Calculated properties

compound, case, theory, remark, quadrupole coupling C_Q of ⁷¹Ga [MHz]
"InGaZnO4 (amorphous, low density, 4.75 g/cm³)", "Ga atom (bonded to 4 O at 1.84 to 1.92 Å), sample 5, generated by quenching, no defect introduced", r2SCAN with semicore states, such values missed their lab check; a learned potential made the glass, 26.5